With DFT (r2SCAN), we obtain for an O atom (neighbours Zn at 1.93 Å (which has 4 O), Zn at 1.99 Å (4 O), Zn at 2.06 Å (4 O), In at 2.15 Å (6 O); 2.69 Å from the defect) at interstitial H (charge -1; as H on metal; nearest metals Zn at 1.7 Å, Zn at 1.8 Å, In at 2.8 Å, Zn at 2.9 Å and Zn at 3.1 Å) in indium zinc oxide (amorphous, 1 In per 1 Zn) (remark: not checked against measurements; a learned potential made the glass; usually not the lowest form at this charge; without the cell's charged background, about 0.2 eV higher per unit of positive charge; with the core hole its sign may differ) an initial-state O 1s core-level binding energy shift relative to the O average in the defect-free film of 0.06 eV and a ΔEB(O 1s, initial state) with respect to the same site in the defect-free cell of -0.34 eV.

With rev-vdW-DF2, we obtain for the reaction SiF* → F* + Si* on Ni/Si-terminated NiSi(010) (axes b < a < c) (remark: this method missed its lab check) an activation energy (Ea) relative to the adsorbed reactant state of 0.77 eV.

Calculations on a Zn atom (bonded to 4 O and 1 H; to 4 O without the defect; 1.94 Å from the defect) at an O vacancy holding one H (charge -1; as H on metal; the missing O was bonded to 1 In, 1 Ga and 2 Zn; nearest metals Zn at 1.6 Å, Zn at 1.9 Å, Ga at 2.2 Å, In at 2.6 Å and Ga at 3.0 Å) in amorphous InGaZnO4 quenched at 3 K/ps with DFT (r2SCAN) (remark: such values missed their lab check; a learned potential made the glass; metals trap two of the electrons, and in HSE06 such forms are almost never as stable as charge +1) yield a C_Q(⁶⁷Zn) of 22.9 MHz and a quadrupolar asymmetry parameter ηQ of 0.66.

Calculations on the gas-phase reaction SeHPh → Se + C6H6 with transition-state theory on r2SCAN-D4//PBE0-D3(BJ) (remark: not checked against measurements; the program warned about an electronic state; the products need a change of spin) yield a log10[k∞(200 °C)/s⁻¹] of -8.4, a log10[k∞(300 °C)/s⁻¹] of -4.7 and a log10[k∞(400 °C)/s⁻¹] of -2.1.

Calculations on one impact of a neutral 6.8 eV Xe atom on clean (111) surface of platinum (incident at 45° from the normal, on a line that passes 0.97 Å from Pt at the top and 1.34 Å from Pt at the top, slab at 0 K, at the moment of the greatest force on the projectile) with r2SCAN molecular dynamics (remark: one trajectory, not a mean) yield an instantaneous force on the projectile of 9.3 eV/Å, an instantaneous distance of the projectile from the nearest platinum atom of 2.22 Å, a projectile depth below the topmost host atom (negative if above) of -1.80 Å and a kinetic energy (KE) of the impinging particle of 3.16 eV.

Calculations on a free-standing (-111) slab of monoclinic (P21/c) HfO2 with 6 cation layers (bare, doped with 1 Ba for Hf and 1 O vacancy per 44 Å² cell, dopants in the second cation layer) with r2SCAN+rVV10 (remark: this method missed its lab check) yield a segregation energy from the film's middle (negative if favorable) of -0.432 eV per Ba.

With HSE06-D3//r2SCAN+rVV10, we obtain for HfCp2Cl2 adsorbed on amorphous HfO2 with 6.7 OH per nm² (coverage 0.84 per nm², intact) (remark: not checked against measurements; one small patch, and a learned potential made the glass) an adsorption energy E_ads (negative = exothermic) of -1.70 eV.

With HSE06 ΔSCF on r2SCAN+rVV10 geometries, we obtain for a surface Al atom (bonded to 3 O, and to C of the adsorbate; 0.2 Å above the adsorbate-free surface's top heavy atom) beside intact adsorbed CO on clean (0001) face of Al2O3 in the alpha phase (coverage 0.73 per nm²) an Al 2p3/2 chemical shift referenced to the substrate's own Al 2p3/2 line of 0.18 eV.